Calculations on a silver dopant on a cadmium site in cubic CdTe (charge -1, atom: Cd with 4 Te at 2.80 to 2.85 Å, 4.6 Å from the defect) with HSE06 ΔSCF on r2SCAN geometries (remark: such values missed their lab check, which had only other elements) yield a Cd 3d core-electron binding energy shift (ΔCEBE) relative to the pristine lattice of -0.32 eV.